formula; space group; case; theory; remark; computed VBM–CBM gap [eV]
Si2CSn; Pmm2, orthorhombic; at a pressure of 2.5 GPa; revTPSS; -; 0.00
BiSbSe3; -; sheet; HSE06@PBE; -; 1.15
AlGaAsSb; R3m, rhombohedral; +3% (0001) biaxial strain; HSE06@PBE; -; 0.75
NiMnCl2I2; Cm, monoclinic; -; LDA; -; 0.00
MnCrTe2; Pnnm, orthorhombic; -; LDA; -; 0.00
cubic perovskite SnKI3; -; -; PBE0; -; 1.15
Co2Fe; R3m, rhombohedral; -1.5% (10-10) biaxial strain; PBEsol; -; 0.00
ordered Sn0.5Si0.5C; P-4m2, tetragonal; +1% biaxial strain parallel to (100), zero out-of-plane strain; GW (G0W0@PBE); -; 1.61
GeSb2SeTe3; R3m, rhombohedral; -1.5% biaxial strain parallel to (0001), zero out-of-plane strain; rVV10; doubtful: the k-points may have missed a band edge, or a crossing of bands; 0.15
GeSi2; P-3m1, trigonal; -3.6% biaxial strain parallel to (0001), zero out-of-plane strain; r2SCAN; -; 0.28
Al2Ti3HfC2; P3m1, trigonal; -; PBE; -; 0.00
AlPd6Au; P4/mmm; -; PBE; -; 0.00